Calculated properties

## In2PAs in P-6m2
SCAN+rVV10 results
remark: doubtful: it includes the strain energy of another functional's geometry
total energy with respect to the P-3m1 configuration with 12% unlike-atom pairs: -0.314 meV per atom

## TiNbC in P-3m1, ordered P-3m1 structure with 25% unlike-atom pairs
hybrid DFT (HSE06) results
remark: doubtful: it includes the strain energy of another functional's geometry
total energy with respect to the P-3m1 configuration with 12% unlike-atom pairs: 27.48 meV per atom